Compound & Symmetry & System & Method & Result \\
\hline
VTiSi$_{2}$ & Immm & +3% uniaxial strain parallel to [001] & MACE-MPA-0 (machine-learned potential) & E$_{strained}$ − E$_{unstrained}$ 4.707 meV per atom; uniaxial normal stress (compression negative) 3.563 GPa \\
PbSnSi$_{2}$Ge$_{4}$ & I$\bar{4}$ & -1% equibiaxial strain in (001) & PBE & E$_{strained}$ − E$_{unstrained}$ 1.603 meV per atom; mean in-plane stress σ$_{∥}$ (positive = tensile) -0.979 GPa \\
Ga$_{2}$Ca$_{5}$As$_{6}$ & Pbam & +2.4% (100) biaxial strain, out-of-plane dimension fixed & r2SCAN & E$_{strained}$ − E$_{unstrained}$ 11.08 meV per atom; mean in-plane stress σ$_{∥}$ (positive = tensile) 3.025 GPa \\
19H-SiC & P3m1 & +3% biaxial strain in the (0001) plane, other dimensions held & PBE & E$_{strained}$ − E$_{unstrained}$ 31.81 meV per atom; mean in-plane stress σ$_{∥}$ (positive = tensile) 15.42 GPa \\
ordered InSe$_{0.5}$S$_{0.5}$ & R3m & +0.75% uniaxial strain parallel to [0001] & PBE+D3(BJ) & E$_{strained}$ − E$_{unstrained}$ 0.122 meV per atom; uniaxial normal stress (compression negative) 0.214 GPa \\
ordered Mg$_{0.5}$Zn$_{0.5}$Al$_{2}$O$_{4}$ & F$\bar{4}$3m & +2.25% (001) biaxial strain, out-of-plane dimension fixed & rigid-ion Morse (force field) & E$_{strained}$ − E$_{unstrained}$ 12.98 meV per atom; mean in-plane stress σ$_{∥}$ (positive = tensile) 9.367 GPa \\
ordered Zn$_{0.5}$Hg$_{0.5}$Te & R3m & +2% (0001) biaxial strain, out-of-plane dimension fixed & Stillinger-Weber (force field) & E$_{strained}$ − E$_{unstrained}$ 8.747 meV per atom; mean in-plane stress σ$_{∥}$ (positive = tensile) 2.201 GPa \\
rutile MgF2 & P42/mnm & +0.5% biaxial strain in the (001) plane & LDA & E$_{strained}$ − E$_{unstrained}$ 0.330 meV per atom; mean in-plane stress σ$_{∥}$ (positive = tensile) 0.982 GPa \\
ordered Zr$_{0.5}$Ti$_{0.5}$O$_{2}$ & Cmmm & +1% equibiaxial strain in (001) & PET-OMAD-S+D3(BJ) (machine-learned potential) & E$_{strained}$ − E$_{unstrained}$ 2.434 meV per atom; mean in-plane stress σ$_{∥}$ (positive = tensile) 3.402 GPa \\
SnSiGe & Cm & +1.6% (100) biaxial strain, out-of-plane dimension fixed & r2SCAN & E$_{strained}$ − E$_{unstrained}$ 6.453 meV per atom; mean in-plane stress σ$_{∥}$ (positive = tensile) 2.448 GPa \\
Ru$_{2}$B$_{3}$ & P6$_{3}$/mmc & +2% (10$\bar{1}$0) biaxial strain, out-of-plane dimension fixed & PET-MAD-S 1.6 (machine-learned potential) & E$_{strained}$ − E$_{unstrained}$ 17.10 meV per atom; mean in-plane stress σ$_{∥}$ (positive = tensile) 14.07 GPa \\
Cd$_{2}$ScKF$_{8}$ & Cm & +1.5% [010] uniaxial strain, lateral dimensions fixed & MACE-MPA-0 (machine-learned potential) & E$_{strained}$ − E$_{unstrained}$ 1.134 meV per atom; uniaxial normal stress (compression negative) 1.267 GPa \\